formula	case	functional	remark	result
O_i in a-In-Ga-Zn-O (In:Ga:Zn = 1:2:1)	site-averaged	DD-PBE0	a learned potential made the glass; not checked against measurements, and a related check on crystals missed	(0/2-) charge transition level below the CBM 1.59 eV; (0/2-) charge transition level above the VBM 2.22 eV
H_i in a-In-Ga-Zn-O (In:Ga:Zn = 2:3:1)	174-atom supercell, sample 7	DD-PBE0	a learned potential made the glass; not checked against measurements	thermodynamic transition level (+1/-1) below E_C (most favorable site per charge state, only hydride configurations at q = -1) -0.36 eV; +1/-1 transition level depth below the conduction band edge, from the global-minimum site of each charge state -0.31 eV
O_i in a-In-Ga-Zn-O (In:Ga:Zn = 2:1:1)	site-averaged	r2SCAN	a learned potential made the glass; not checked against measurements, and a related check on crystals missed; the RPA puts such levels lower in energy	(0/2-) charge transition level below the CBM 0.69 eV
peroxide O-O dimer (self-trapped holes, defect charge +2) in amorphous Ga-Zn-O (1:5 Ga:Zn)	residing within a few Å of oxygen at the upper edge of the valence band, initially 1.91, 1.92, 2.06 and 2.08 Å from its bonded zinc atoms	HSE06 (relaxed in HSE06)	a learned potential made the glass; not checked against measurements, and a related check on crystals missed; one site in one model	(2+/0) charge transition level below the CBM 2.12 eV; (2+/0) charge transition level above the VBM 0.42 eV
one N atom replacing one O atom in amorphous In-Ga oxide (In:Ga atomic ratio 1:5)	O site, originally CN = 3 with r(O–Ga) = 1.84, 1.84, 1.92 Å	r2SCAN	a learned potential made the glass; not checked against measurements, and a related check on crystals missed; a single hole may be bound too weakly; one site in one model	(0/-) charge transition level below the CBM 0.84 eV; (0/-) charge transition level above the VBM 1.23 eV
O_i in a-In-Ga-Zn-O (In:Ga:Zn = 5:1:6)	at a site where it rests at charge 0 as a peroxide ion, with O bonded to Zn at 2.15 Å, In at 2.26 Å, Zn at 2.45 Å, and O bonded to Zn at 2.01 Å, In at 2.23 Å, Ga at 2.32 Å	HSE06	a learned potential made the glass; not checked against measurements, and a related check on crystals missed; the RPA puts such levels lower in energy; one site in one model	(0/2-) charge transition level below the CBM 0.42 eV
O interstitial defect in a low-density amorphous InGaZnO4 network (5.53 g cm⁻³)	at a site where it rests at charge 0 as a peroxide ion, with O bonded to Zn at 1.89 Å, In at 2.10 Å, and O bonded to Ga at 1.88 Å, Zn at 2.13 Å	DD-PBE0	a learned potential made the glass; not checked against measurements, and a related check on crystals missed; one site in one model; includes a lasting rearrangement of the glass	(0/2-) charge transition level below the CBM 1.33 eV; (0/2-) charge transition level above the VBM 2.18 eV
one Cl atom replacing one O atom in amorphous In-Ga oxide (In:Ga atomic ratio 1:1)	3-fold O site, pre-defect distances 1.88/1.90 Å to Ga and 2.18 Å to In	DD-PBE0	a learned potential made the glass; not checked against measurements; one site in one model; may include the glass's own relaxation	(+/-) charge transition level below the CBM -0.41 eV